| Formula | Symmetry | System | Method | Remark | Result |
|---|---|---|---|---|---|
| (101) twin boundary in monoclinic HfO2 | - | - | DFT (r2SCAN) | - | shortest Hf-Hf distance 3.29 Å; shortest Hf-O distance 2.02 Å; shortest O-O distance 2.47 Å |
| a-Al2O3 (7.2 OH/nm²) | - | inhibitor layer of butyltrihydroxysilane (bound by Si(nBu)(OH)3 + OH* → SiC4H11O3* + H2O), inhibitor coverage 0.9 nm⁻² (molecules), 1.11 nm² cell | r2SCAN+rVV10 | one patch of a glass that a learned potential made; sensitive to the site; the slab has a lower form | highest occupied level of the slab (relative to vacuum) -6.75 eV; lowest unoccupied level of the slab (relative to vacuum) -2.11 eV |
| electron-induced heterolysis As(SH)3 → As(SH)2⁺ + SH⁻ in the gas phase | - | - | PBE0-D3(BJ)//ωB97X-D3(BJ) | not checked against measurements | thermochemical threshold energy at 0 K 7.69 eV |
| α-TeO2 | P41212, tetragonal | magnesium dopant on a tellurium site, atoms exchanged with reservoirs of the pure elements | hybrid DFT (HSE06) | not checked against measurements | formation energy with Fermi level in mid gap -3.23 eV; most stable charge with Fermi level in mid gap -2 e; formation energy with Fermi level at valence band top (charge 0) -1.21 eV; formation energy with Fermi level at valence band top (charge -2) 0.97 eV |